Simulation summary

α-quartz SiO2 (No. 154), Li_i–Sn_Si complex, q = +1 by r2SCAN (remark: such values missed their lab check) → initial-state O 1s binding-energy shift from the perfect crystal (mean over 2 atoms 1.4 Å from the defect's centre) 1.33 eV, initial-state Si 2p binding-energy shift from the perfect crystal (mean over 2 atoms 2.8 Å from the defect's centre) 0.79 eV, initial-state O 1s binding-energy shift from the perfect crystal (mean over 2 atoms 2.9 Å from the defect's centre) 1.08 eV, initial-state O 1s binding-energy shift from the perfect crystal (mean over 2 atoms 3.2 Å from the defect's centre) 1.42 eV, initial-state O 1s binding-energy shift from the perfect crystal (mean over 2 atoms 3.6 Å from the defect's centre) 0.81 eV, initial-state Si 2p binding-energy shift from the perfect crystal (mean over 2 atoms 3.8 Å from the defect's centre) 0.62 eV